| Compound | Method | Computed bandgap energy [eV] | experimental value |
|---|---|---|---|
| B1 AlN | GW (G0W0@PBE) | 6.3 | AlN (hexagonal): band gap 6.2 eV (300 K, direct) |